1. MgV5O12 (P1): r²SCAN+U μ0M 0.18 T
2. Ba5Pt2In (I4/mcm): r2SCAN meta-GGA μ0M 0.010 T, spin polarization of the density of states at the Fermi level 4 %